Computed values

formula; system; method; remark; result
bare Cu(111); "HfCl4 adsorbed on a full inhibitor layer of phenol (bound by phenol → C6H5O* + ½ H2; 4.7 per nm²), 1.48 nm² cell"; transition-state theory on optB88-vdW//r2SCAN+rVV10; "not checked against measurements; with estimated vibrations"; "log10 of the molecular desorption rate constant in s⁻¹ at 150 °C 11.6; log10 of the molecular desorption rate constant in s⁻¹ at 250 °C 12.5"
bare TiN(100); "MoO2Cl2 adsorbed on a full inhibitor layer of methanethiol (bound by MeSH → CH3S* + ½ H2; 6.2 per nm²), 1.78 nm² cell"; transition-state theory on optB88-vdW//r2SCAN+rVV10; "not checked against measurements; it binds more strongly between the inhibitors; its electronic state is in doubt; rates may be too high at low temperature; with estimated vibrations"; "log10 of the molecular desorption rate constant in s⁻¹ at 250 °C 12.0; log10 of the molecular desorption rate constant in s⁻¹ at 400 °C 13.0"
a-SiO2 (4.1 OH/nm²); "MoO2Cl2 adsorbed on a full inhibitor layer of octylphosphonic acid (bound by OctPO3H2 + OH* → PC8H18O3* + H2O; 4.1 per nm²), lateral cell area: 1.45 nm²"; transition-state theory on ωB97M-V//r2SCAN+rVV10; "not checked against measurements; one patch of a glass that a learned potential made; the slab has a lower form; with estimated vibrations"; log10 of the molecular desorption rate constant in s⁻¹ at 250 °C 12.4